tetragonal Ca2Pd3AuAs4 in P-4m2, no. 115, neutral V_{As} center (site 3 of 3), 40 atoms per supercell; GGA-PBEsol (remark: doubtful: it relaxed to a cell whose proportions differ from the given one's by over 8%); density of states within about 0.4 eV of the Fermi level: 0.431 states/eV per atom
tetragonal ordered Ta0.5Nb0.5TiAl2 in I4/mmm, no. 139; HISS; volume: 16.2 Å³ per atom
MnIr2Al3 in P4/mmm; GGA-PBEsol; energy of formation: -0.70 eV per atom
BeCdSe2 in I-42d, Ga substituting for Be, 1 in 8; MACE-MPA-0 (machine-learned potential); substitution energy: 0.76 eV
NaCl-type thulium antimonide; TM; density of states within about 0.2 eV of the Fermi level: 3.426 states/eV per atom; mean Fermi velocity: 1.060 10⁵ m/s; spin polarisation near the Fermi level: -85.01 %; largest spin moment on one atom: 1.547 μB
monoclinic Ru2IrCo2 in Cm, no. 8; PBEsol+DMFT; largest lasting moment of a d shell in the paramagnet: 0.525 μB; largest instantaneous moment of a d shell: 1.575 μB; mass enhancement of the quasiparticles: 1.559
Ca4LaSe5 in I4/mmm; vdW-DF; theoretical band gap: 0.00 eV
NbRuGe in P-6m2, neutral Ru vacancy, 36-atom cell, from the pure elements; HSE (remark: doubtful: it includes the strain energy of another functional's geometry); defect formation energy: 2.82 eV
rhombohedral Na2LiIrCl6 in R3, no. 146, neutral V_{Ir} center, 40 atoms per supercell; r²SCAN; mean outward shift of the defect site's first shell of neighbours: 0.399 Å; largest shift of a host atom: 0.927 Å
rhombohedral La2CuSi(11-20) surface in R3m, no. 160, 6.3 Å slab; r²SCAN; density of states within about 0.2 eV of the Fermi level: 0.835 states/eV per atom
tetragonal CaPtPdGa2 in P4/nmm, no. 129; PBEsol+DMFT; largest lasting moment of a d shell in the paramagnet: 0.013 μB; largest instantaneous moment of a d shell: 0.695 μB
Ta2Ru3IrAl2 in P4mm; HSE; density of states within about 0.2 eV of the Fermi level: 0.343 states/eV per atom
Fr2 Pd3 Te4 in Fmmm, Sr atom occupying a Fr lattice site, 1 in 8; GGA-PBEsol; substitution energy: 0.05 eV
monoclinic ordered In0.125Ga0.625Al0.25P in Pm, no. 6, neutral In_{Ga} center (site 4 of 5), 32-atom host supercell, chemical potentials taken from the elemental phases; LDA (remark: doubtful: it includes the strain energy of another functional's geometry); defect formation energy: 0.38 eV
monoclinic Ag3HfF7 in Cm, no. 8; LDA; theoretical widest gap near the Fermi level: 1.333 eV; theoretical gap between filled and empty levels: 1.333 eV
hexagonal Y3NiGa3Si2(10-10) surface in P-62m, no. 189, 11.8 Å slab; HSE; theoretical band gap: 0.00 eV